DFT results

H2 adsorbed on Mo(321) precovered with 7.2 C per nm², 1.11 nm² cell by rev-vdW-DF2 (remark: the surface itself rearranges) -> net Bader charge on the adsorbate -0.09 e, work function change on adsorption -0.06 eV, highest harmonic wavenumber of the adsorbate 2946 cm-1
BuPO3H2 adsorbed on α-cristobalite SiO2(101) with 2.4 OSiMe3 and 2.4 OH per nm², coverage 0.61 per nm², intact by r2SCAN+rVV10 (remark: distant slab atoms move, so it may depend on the cell's size; one of several forms of this termination) -> net Bader charge on the adsorbate -0.01 e, vacuum level shift on adsorption -0.15 eV
NH₂NH adsorbed on F-precovered Rh(111) with 11.9 F atoms per nm², simulation cell of 1.01 nm² in the surface plane by rev-vdW-DF2 -> net Bader charge on the adsorbate 0.76 e, work function change on adsorption -1.62 eV, highest harmonic wavenumber of the adsorbate 3379 cm-1
C(CH₂CH₂)CH(O)CHCHCHCH ring adsorbed on Ru(10-11) by rev-vdW-DF2 -> net Bader charge on the adsorbate -1.21 e, work function change on adsorption (one adsorbate per 0.93 nm²) -1.13 eV, highest harmonic wavenumber of the adsorbate 3058 cm-1